How well do first-principles methods describe CdMo6S8 (R-3)?

### Band gap
| source | value | notes |
|---|---|---|
| DFT-HSE06 | 0.00 eV | calculated |
| DFT-r2SCAN | 0.00 eV | calculated |
| experiment | 0 eV | Chevrel, a metal, no gap |

### Lattice constant a
| source | value | notes |
|---|---|---|
| DFT-r2SCAN | 9.424 Å | calculated |
| experiment | 9.437 Å | Chevrel phase, rhombohedral, hexagonal axes |

### Lattice constant c
| source | value | notes |
|---|---|---|
| DFT-r2SCAN | 10.83 Å | calculated |
| experiment | 10.729 Å | Chevrel phase, rhombohedral, hexagonal axes |